First-principles data

Crystal, Symmetry, Case, Functional, Remark, Result
SrCaTi2O6, #26, "bromine dopant on an oxygen site (site 4 of 4), 1 in every 24 substituted", r2SCAN, -, a-axis lattice constant 7.730 Å; cell parameter along the b axis 5.629 Å; cell length c 5.620 Å; average distance from the dopant site to its 2 nearest neighbors 2.464 Å; relative variation of the volume per atom 5.223 %
SO3, #14, "boron dopant on a sulfur site, 1 in every 8 substituted", rVV10, -, net spin magnetization integrated over the cell 3 μ_B; largest single-site spin moment (m_max) 0.951 μ_B
HfZr3Ni4Au2, Amm2, -, r2SCAN, -, density of states within about 0.4 eV of the Fermi energy 0.631 states/eV per atom; enthalpy of mixing ΔH_mix from the P4/mbm end members Hf2Ni2Au and Zr2Ni2Au 1.134 meV/atom
CaCuBi, #189, "(10-10) slab, 12.4 Å thick film", PET-MAD-S 1.6 (machine-learned potential), -, surface energy 0.72 J m⁻²
SrPtPoO6, P312, "(11-20) surface, 8.1 Å film", HSE06, -, ⟨d_NN⟩ 2.005 Å; distance between the top and bottom atomic planes of the slab 7.325 Å; shortest interatomic distance 1.854 Å
Sc2ZrAl6, #191, -, HSE06, -, density of states within about 0.2 eV of the Fermi energy 0.270 states/eV per atom
Rb2MgZn2Se4, #12, "(010) slab, 4.0 Å thick film", HISS, -, conduction band minimum below the vacuum level 2.32 eV
USeO5, P21/m, "sheet, 2 layers", r²SCAN+D3(BJ), -, conduction band minimum below the vacuum level 4.95 eV
Sc4SbTe3, #25, -, HSE06, -, calculated energy gap 0.00 eV
HfZr3Ta4Nb4, #8, -, PBEsol, -, density of states within about 0.4 eV of the Fermi energy 1.330 states/eV per atom; enthalpy of mixing ΔH_mix from the P3m1 end members HfTaNb and ZrTaNb 0.076 meV/atom
CsMgBr3, #194, "(10-10) slab, 6.5 Å thick film", LAK, -, calculated energy gap 5.12 eV
InAu3Sn, Pmmn, "(100) surface, 11.1 Å film", r2SCAN, doubtful, density of states within about 0.2 eV of the Fermi energy 0.427 states/eV per atom
Hf4FeCu3, #47, -, PBEsol, -, density of states within about 0.4 eV of the Fermi energy 0.861 states/eV per atom
MnNiCu2, #119, "(100) slab, 5.4 Å thick film", HSE06, -, total magnetic moment per atom 1.30 μ_B/atom
Zr4C3O, #65, -, PBEsol, -, formation enthalpy -1.46 eV atom⁻¹
AuTlS2, #127, -, HSE06, -, calculated widest gap in the density of states around E_F 0.603 eV; calculated energy of the lowest unoccupied state relative to the highest occupied state 0.603 eV